Computed values

Within PBEsol, a neutral Mg-on-Zn antisite in MgCdZnS3 (P3m1) (24-atom cell, from the pure elements) is found to have a defect formation energy of -1.30 eV.
Within r2SCAN, a neutral Cs vacancy in alpha-CsCl (Pm-3m) (32-atom cell, Cl-rich) (remark: doubtful: it includes the strain energy of another functional's geometry) is found to have a defect formation energy of 0.86 eV.